r²SCAN predicts that an O atom (bonded to 2 In and 1 Ga; 1.94 Å from the defect) at an O vacancy (charge +2; the missing O was bonded to 1 In and 2 Ga; nearest metals Ga at 1.9 Å, Ga at 2.0 Å, In at 2.6 Å, In at 3.0 Å and Zn at 3.5 Å) in reduced-density amorphous InGaZnO4 (ρ = 5.24 g cm⁻³) (remark: such values missed their lab check; a learned potential made the glass) has a quadrupole coupling C_Q of ¹⁷O of 5.63 MHz and a field-gradient asymmetry η of 0.32.

GGA-PBEsol predicts that a (001) superlattice of perovskite SrTiO3 and BaTiO3 (1 and 1 cation planes in turn, stress-free, space group Cm, pseudocubic axes a ≤ b, single domain at 0 K and fixed strain) (remark: the same calculation in r2SCAN+rVV10 missed its lab check; functionals disagree over twofold along one direction; the cell is polar, so this may be a frozen ferroelectric's response; omits the quantum motion that keeps real SrTiO3 non-polar) has a mean static permittivity of 113, a static permittivity normal to the layers of 129, a static permittivity along a of 105, a static permittivity along b of 105 and a static permittivity along c of 129.

LC-ωPBE-D3(BJ)/SMD//B3LYP-D4 with no outer waters predicts that the aqueous conversion of [RuF2(OH)3(H2O)]⁻ (octahedral, triplet) to [RuF2(OH)3]⁻ (trigonal bipyramidal, singlet) (balanced by liquid water) (remark: not checked against measurements) has a standard Gibbs energy change at 25 °C of 27.4 kJ/mol.

RPBE//r2SCAN+rVV10 gives the reaction Ni(CO)4 → Ni(CO)3* + CO* (dissociative adsorption) on adsorbate-free Ru(0001) (1.01 nm² cell) (remark: r2SCAN+rVV10 missed its lab check on barriers; a higher saddle may lie on the way; a lower path may exist; other bonds change too) an activation barrier (from the start of the path) of 0.00 eV, a transition-state energy (relative to the separated reactants) of -2.20 eV and a reverse barrier of 0.01 eV.

r2SCAN ΔSCF on r2SCAN+rVV10 geometries gives an N atom (bonded to 2 C) of intact adsorbed 1,2,4-triazole on hydroxylated m-HfO2(-111) with terminal and bridging OH coverages of 2.3 and 2.3 nm⁻² (coverage 0.76 per nm²) (remark: not checked against measurements) a core-level N 1s binding-energy shift (relative to N bonded to 2 C in gaseous triazole) of -0.63 eV, an initial-state part of the N 1s shift (relative to N bonded to 2 C in gaseous triazole) of 0.56 eV and a final-state (screening) part of the N 1s shift (relative to N bonded to 2 C in gaseous triazole) of -1.19 eV.

HSE predicts that an O dangling bond (backed by one Si) near the interface of SiO2 on the polar faces of 4H-SiC (3.3 Å into the amorphous SiO2 from interface 1, the Si face, (0001), of 4H-SiC against SiO2) (remark: one site in one model; this method missed its lab check) has an isotropic O-17 hyperfine coupling of the atom with the most spin (charge state 0) of -34.9 MHz.

HSE06 on r2SCAN geometries gives an O atom (bonded to 2 In and 1 Ga at 1.86 to 2.13 Å) in amorphous InGaZnO_x (In/Ga/Zn molar ratio 3/1/2) (defect-free, quenched sample 5) (remark: such values missed their lab check; a learned potential made the glass) a quadrupole coupling C_Q of ¹⁷O of 4.92 MHz.

ωB97M-V/SMD//B3LYP-D4 predicts that the transition state in the aqueous cleavage of the Ta-O bond of TaO(OH)2-OTaO(OH)2 (a cluster model of Ta2O5) by acid hydrolysis with H3O⁺ (6 further explicit waters, etchant at 1 mol/L, hydrolysis; at this point: Ta-O breaks) has an intrinsic atomic orbital charge on the central Ta of 2.06 e and an intrinsic atomic orbital charge on the leaving O of -0.83 e.

ωB97M-V//ωB97X-D3(BJ) predicts that the gas-phase bond fission of V(O)H yielding VO + H (remark: not checked against measurements) has a bond dissociation energy at 0 K of 2.60 eV.

PBE0-D3(BJ)//ωB97X-D3(BJ) predicts that the gas-phase dissociative ionization e⁻ + Ga(NEtMe)2 → Ga(NEtMe) + NEtMe⁺ (rearranged) + 2 e⁻ (remark: not checked against measurements) has a thermochemical threshold energy at 0 K of 6.25 eV.

r2SCAN on r2SCAN+rVV10 geometries gives an unsupported (0001) slab of corundum-type α-Al2O3 (space group R-3c) containing 8 cation layers (indexed on a 4.8 × 4.8 × 13.0 Å cell, with 1 H2O taken up on each face per 20 Å² cell) (remark: the same calculation in r2SCAN+rVV10 missed its lab check) a surface energy (mean of both faces, relative to the crystal and free H2O at 0 K) of 0.54 J/m² and an energy change from the bare film (per H2O taken up, negative if favorable) of -1.677 eV.

rev-vdW-DF2 predicts that MoOBr3 adsorbed on Mo(110) precovered with 8.0 O per nm² (1.12 nm² cell) (remark: the layer rearranges into a higher form than its reference, and a lower one may exist) has a net Bader charge on the adsorbate of -1.60 e, a work function change on adsorption of -0.19 eV and a highest harmonic wavenumber of the adsorbate of 513 cm-1.

TASK on r2SCAN+rVV10 geometries gives 2H-WS2 (P63/mmc) with N on 6.25% of the S sites (2.3×10²¹ cm⁻³) (bulk layered crystal, periodic array of neutral dopants, at the undoped r2SCAN+rVV10 lattice, no spin-orbit coupling) (remark: not checked against measurements) a theoretical band gap of the undoped host of 1.373 eV.

optB86b-vdW on r2SCAN geometries gives Ag migration by the vacancy mechanism in MoN (Pnma) (on Mo's site, paired with a vacancy of Mo, axes b < c < a) (remark: not checked against measurements; the perfect host can distort, which makes this less sure; a structure wasn't relaxed in its final electronic state; activation energies built on it missed their lab check) a migration barrier (along [010]) of 3.01 eV, a upper bound on the migration barrier (within the (100) plane) of 3.09 eV, a upper bound on the migration barrier (in all three dimensions) of 3.46 eV and a top of the highest hop in which the guest moves (above the lowest guest-vacancy pair) of 0.14 eV.

B2GP-PLYP-D3(BJ)//ωB97X-D3(BJ) gives the gas-phase DI channel e⁻ + MoO2FCl → 2e⁻ + MoO2F⁺ + Cl (remark: not checked against measurements) a thermochemical threshold energy at 0 K of 13.69 eV.

rev-vdW-DF2//r2SCAN+rVV10 gives the reaction Ge2H6(g) → GeH3* + GeH3* (dissociative adsorption) at neighbouring atoms of two dimers in one row (bare Ge and bare Ge) on otherwise H-covered Si(001) with a (2×1) reconstruction (2.36 nm² cell) (remark: not checked against measurements) an adsorption energy before reaction (negative if bound) of -0.62 eV and a reaction energy (from the separated reactants to the product) of -2.30 eV.

GGA-PBEsol gives HfO2 (polar orthorhombic, Pca2_1) co-doped with Gd on 6.25% and Ce on 3.12% of cation sites, with charge-compensating vacancies on 1.56% of the O sublattice (stress-free, one quasi-random Hf29Gd2CeO63 cell) (remark: not checked against measurements) a Hill bulk modulus of 210 GPa and a Hill shear modulus of 100 GPa.

harmonic transition-state theory on RPBE//rev-vdW-DF2 gives the reaction Ru(EtCp)2* → Ru(cyclo[C(CHCH3)CHCHCHCH])(EtCp)* + H* on Al-terminated RuAl(100) (remark: the reactant is unbound in this method, so this means little) a log10 of the forward rate constant in s⁻¹ (200 °C) of -2.2, a log10 of the forward rate constant in s⁻¹ (300 °C) of 0.4 and a log10 of the forward rate constant in s⁻¹ (400 °C) of 2.2.

r2SCAN-D4//PBE0-D3(BJ) gives the gas-phase reaction PH2(NCO) → PH + HNCO (remark: not checked against measurements) a reaction enthalpy at 298 K of 200.5 kJ/mol.

r2SCAN+rVV10 predicts that the reaction N-H* + Hf(OtBu)4 → N-Hf(OtBu)3* + tBuOH (Hf(OtBu)4 = tetrakis(tert-butoxo)hafnium) at a full inhibitor layer of acetylacetone (enol) (bound by Hacac + NH2* → C5H7O2* + NH3; 3.4 per nm²), less one molecule per cell, on amorphous Si3N4 with 4.3 NH2 and 4.3 NH per nm² (1.16 nm² cell) (remark: not checked against measurements; its edge-sharing tetrahedra may be unusually reactive; one patch of a glass that a learned potential made; the slab has a lower form) has a reaction energy (from the separated reactants to the adsorbed products) of 2.48 eV and a reaction energy (from the separated reactants to the separated products) of 1.37 eV.

PBE0-D3(BJ) gives gaseous TiF3 a dipole moment of 0.00 D, a HOMO energy of -7.24 eV, a theoretical HOMO-LUMO gap of 4.79 eV, a zero-point energy of 15.9 kJ/mol and a standard entropy at 298 K of 301 J/(mol K).

scalar-relativistic CCSD(T) gives the B + Ga system (two neutral atoms in free space) (lowest electronic state found, head-on collision, by centre-of-mass energy) (remark: not checked against measurements) a distance of closest approach (at 1 eV) of 1.539 Å, a distance of closest approach (at 3 eV) of 1.435 Å, a distance of closest approach (at 10 eV) of 1.237 Å, a distance of closest approach (at 30 eV) of 0.990 Å, a distance of closest approach (at 100 eV) of 0.718 Å and a distance of closest approach (at 300 eV) of 0.523 Å.

GGA-PBEsol gives t-phase ZrO2 (P42/nmc) with 6.25% Gd (cation-site basis) and 1.56% compensating O vacancies (O-site basis) (clamped to the polar phase's (111) plane at +3% biaxial strain, in its own lowest orientation, one quasi-random Zr30Gd2O63 cell) (remark: not checked against measurements; the tetragonal cell is distorted, and is tetragonal only on average) a shortest edge of the pseudocubic cell of 5.144 Å, a middle edge of the pseudocubic cell of 5.150 Å and a longest edge of the pseudocubic cell of 5.257 Å.

RPBE//rev-vdW-DF2 gives the H-transfer step from adsorbed SiH2 to the Co(0001) surface, SiH2* → SiH* + H* (remark: not checked against measurements) a reaction energy (each species adsorbed separately) of -0.21 eV.

r²SCAN gives near-interfacial nitrogen vacancy in the Si3N4/Si(001) system (3.2 Å into the amorphous Si3N4 from interface 1, at a site bonded to 3 Si) (remark: one site in one model; the defect moves or rebonds away from this site; the same calculation in HSE06 missed its lab check) a transition level above valence band of Si (+1/-1) of 0.31 eV.

scalar-relativistic Hartree-Fock predicts that the H + Li system (two neutral atoms in free space) (lowest electronic state found, spin-unrestricted) (remark: unlike r2SCAN's) has a net number of unpaired spins (0.4 Å apart) of 2.

transition-state theory on rev-vdW-DF2//r2SCAN+rVV10 gives the reaction O-[C6H15Si]* + Hf(NMe2)4 → O-Hf(NMe2)3* + [C6H15Si]NMe2 (Hf(NMe2)4 = tetrakis(dimethylamido)hafnium) at a full inhibitor layer of butyl(dimethylamino)dimethylsilane (bound by SiMe2(nBu)(NMe2) + H* → SiC6H15* + C2H7N; 2.1 per nm²) on amorphous SiO2 surface bearing 4.1 OH groups per nm² (1.45 nm² cell, gas at 10 Pa) (remark: not checked against measurements; from a constrained structure, not a true saddle; one patch of a glass that a learned potential made; the slab has a lower form; the true top may be higher; with estimated vibrations) a log10 of the rate constant of the reaction from the adsorbed state in s⁻¹ (250 °C) of -9.5.

rev-vdW-DF2 predicts that BN adsorbed on Al/Co-terminated CoAl(110) has a net Bader charge on the adsorbate of -1.45 e, a work function change on adsorption (one adsorbate per 0.91 nm²) of 0.07 eV and a highest harmonic wavenumber of the adsorbate of 1250 cm-1.

harmonic transition-state theory on RPBE//rev-vdW-DF2 predicts that the reaction Al(CH3)2Br* → Al(CH3)2* + Br* on Al/Sc-terminated Al3Sc(111) (remark: the saddle is mainly another motion than the bond's breaking) has a log10 of the forward rate constant in s⁻¹ (200 °C) of 10.2, a log10 of the forward rate constant in s⁻¹ (300 °C) of 10.6, a log10 of the forward rate constant in s⁻¹ (400 °C) of 10.9, a log10 of the backward rate constant in s⁻¹ (300 °C, per site at unit coverages) of 9.1 and a log10 of the reaction probability per collision from the gas (300 °C) of -2.1.

r²SCAN gives Ag on Ni's site in NiSi (Pnma) a relaxation volume (192-site supercell) of 9.3 Å³, a distance from the defect atom to the nearest Si atom of 2.41 Å and a Bader charge of the Ag defect atom of -0.46 e.

r2SCAN+rVV10 gives tetragonal (P42/nmc) Hf0.5Zr0.5O2 doped with 18.8 at.% Ti (cation basis) (stress-free, one quasi-random Hf13Zr13Ti6O64 cell) (remark: the tetragonal cell is distorted, and is tetragonal only on average) an effective coordination number of Ti of 5.0, a mean bond length of Ti of 1.933 Å, an effective coordination number of Hf of 6.3, a mean bond length of Hf of 2.114 Å, an effective coordination number of Zr of 6.4 and a mean bond length of Zr of 2.133 Å.

r2SCAN (VASP) predicts that substitutional Te solute on the P site at a coherent (111) twin boundary in BP (F-43m, cubic) (a rotation twin, charge +1) (remark: not checked against measurements; uncertain by about 0.005 eV from the potential step across the fault) has a segregation energy (on the site nearest the fault plane, negative if bound, from the side of the polar fault on which the guest's energy is lower) of -0.062 eV.